DFT results

| compound | space group | system | functional | mean density of states in a window of roughly ±0.2 eV centred on E_F [states/eV per atom] |
|---|---|---|---|---|
| (100) intermetallic Sc2Pd2Ga surface | Immm | 6.4 Å slab | DFT (r2SCAN) | 0.757 |